crystal  space group  functional  result
Cd3AsCl3  Pnma, No. 62  r²SCAN+rVV10  density 4.60 g/cm³; energy above competing phases 11 meV/atom; cohesive energy 2.53 eV/atom
Zr3BeSi3 (zirconium beryllium silicide)  Cmcm, No. 63  DFT-r2SCAN  mean energy of a set of vacancies 2.37 eV
KRh8Sb5 (potassium rhodium antimonide)  P4/mmm, No. 123  DFT-r2SCAN  density 8.65 g/cm³; energy above competing phases 19 meV/atom; cohesive energy 4.50 eV/atom; states at Fermi level 0.39 per eV per atom
BiGaO3 (bismuth gallium oxide)  R-3, No. 148  vdW-DF3-opt2  net moment 0.00 μB per atom